1. α-cristobalite SiO2(101) with 4.9 single Si-OH groups per nm², reaction O-Co(C5H5)* + NH3 → O-Co(NH2)* + CpH (co-reactant's ligand exchange; following O-H* + CoCp2 → O-Co(C5H5)* + CpH; the grafted Co is bonded to one O and one OH of the surface), 1.63 nm² simulation cell: r2SCAN+rVV10 (remark: the reference surface isn't in its lowest form) ΔE_ZPE of the intrinsic activation barrier (adsorbed state → TS) -0.09 eV
2. slab of Ge(111) whose top-layer atoms are each capped with one H, etch step (*Ge)SiH(OH)2 + H2O(g) → *GeH + SiH(OH)3(g) (H2O breaking the last Si-Ge back bond), lateral cell size: 1.25 nm²: r2SCAN+rVV10 vibrational zero-point correction to ΔE‡ with respect to the pre-reaction adsorption complex 0.00 eV, ZPE(TS) − ZPE(separated reactants) 0.10 eV, zero-point energy correction to the adsorption energy prior to reaction 0.1 eV, ZPE contribution to the overall reaction energy (reactants and products both separated) -0.01 eV